{"compound": "MgInPO5", "space_group": "P2_1/c", "method": "RPBE", "electron effective mass m* [mₑ]": 0.48}